Calculated properties

Al3 B1 Co6 Y2 in P$\bar{6}$m2 by DFT-PBEsol (remark: doubtful) → net magnetic moment 0.1 μB per atom
Se3 Sn2 Sr1 in Immm, ε_[010] = +2.4%, uniaxial by DFT-r2SCAN → energy relative to the unstrained cell 5.512 meV/atom, uniaxial stress, positive in tension 2.492 GPa